DFT results

Q: What does MACE-MPA-0 (machine-learned potential) give for B₄CdLi₈O₁₂Sr (P2/m, #10)?
A: The volume is 10.7 Å³/atom.

Task: estimate the DFT (r2SCAN) result for Al6N5As (Cm).
Answer: formation energy -1.20 eV/atom